formula  symmetry  case  theory  remark  result
Sr2TiZrO6  Fm-3m  -  DFT (PBE)  doubtful: it includes the strain energy of another functional's geometry  formation energy -3.41 eV per atom
SnPbSi₆  R3m  -  PW91  -  volume 24.5 Å³ per atom
Tl₂Ga₂SeTe₃  Fmm2  +0.75% uniaxial strain along [100]  optB86b-vdW  doubtful: the k-points may have missed a band edge, or a crossing of bands  calculated band gap 0.33 eV
W2MoO9  Cmmm  +2.25% biaxial strain in the (001) plane, other dimensions held  DFT (PBE)  doubtful: the gap is so narrow that the bands may be inverted  hole mass (harmonic mean over directions) 1.960 m_e
Na2TaNbO6  Fm-3m  -  DFT (r2SCAN)  doubtful  hole mass (harmonic mean over directions) 1.587 m_e
3R-NbS₂  R3m  -  PBE+D3(BJ)  -  density of states within about 0.2 eV of the Fermi level 0.864 states/eV per atom; mean Fermi velocity 2.471 10⁵ m/s
ScInAl₂O₆  R3  -  DFT (PBE)  -  formation energy -2.73 eV per atom
SiC  P63/mmc  -  DFT (PBEsol)  -  density of states within about 0.2 eV of the Fermi level 0.112 states/eV per atom